Compound  Case  Functional  Remark  Result
a-SiO2 with OH coverage of 4.1 nm⁻²  O atom (bonded to H, and to Si of the surface; donating an H bond to O) of intact adsorbed OH, adsorbed at a surface density of 0.69 × 10¹⁴ per cm²  PBEsol ΔSCF on r2SCAN+rVV10 geometries  not checked against measurements; one small patch, and a learned potential made the glass; the surface is metastable, as it has a lower form; a bond of the surface opens  O 1s binding energy shift relative to O bonded to 2 H in gas-phase H2O -2.15 eV
hydroxylated monoclinic HfO2(-111) slab carrying 2.3 bridging and 2.3 terminal OH groups per square nanometer  band of the symmetric N-C stretch of CH3 bonded to N (one mode per cell) at the reacting site after the step O-H* + SiMe2(NMe2)2 → O-SiMe2(NMe2)* + HNMe2, supercell cross-section 1.3 nm²  PBEsol  such values missed their lab check in r2SCAN+rVV10; the product may have lower forms  harmonic frequency 908 1/cm